Computed values

* BaGd2Te3 (C2/m, monoclinic): HISS net magnetic moment μ 0.00 μ_B/atom